{"formula": "Be6CH4Cl12", "sg": "I-43m, cubic", "xc": "a learned potential, harmonic, on a structure that the potential relaxed and DFT didn't", "lowest zone-center optical phonon frequency (MLIP, imaginary shown as negative) [cm^-1]": -30, "highest Γ-point phonon frequency without LO-TO splitting (machine-learning potential) [cm^-1]": 3144, "MLIP-predicted frequency of the softest cell-doubling mode (negative for an unstable mode) [cm^-1]": -32, "highest phonon wavenumber calculated with a machine-learning force field [cm^-1]": 3145}
{"formula": "NaLiRa2F6", "sg": "P4/mmm, tetragonal", "xc": "r2SCAN+rVV10", "volumetric mass density [g cm⁻³]": 6.95, "ΔE vs. competing phases [meV per atom]": 16, "E_coh [eV atom⁻¹]": 4.85}
{"formula": "ZrAu3", "sg": "Pmmn, orthorhombic", "xc": "DFT-r2SCAN", "E_f [eV atom⁻¹]": -0.55}
{"formula": "La2NiMnO6", "sg": "I4/m, tetragonal", "xc": "r2SCAN+U", "minimum splitting between the top two valence bands near the VBM [eV]": 0.01, "smallest principal effective mass of holes [m0]": 0.49, "highest hole effective mass in any crystal direction [m0]": 1.32, "separation ΔE between the top valence band and the next lower band at the hole band edge [eV]": 0.08}